Cd3SnS4 [Cmmm] by PET-OMat-S (machine-learned potential) → softest optical mode frequency at q = 0 (negative if unstable) 31.07 cm⁻¹
orthorhombic CdZnSSe [#25] by LDA (VWN) → hole eff. mass (directional harmonic avg.) 0.210 m_0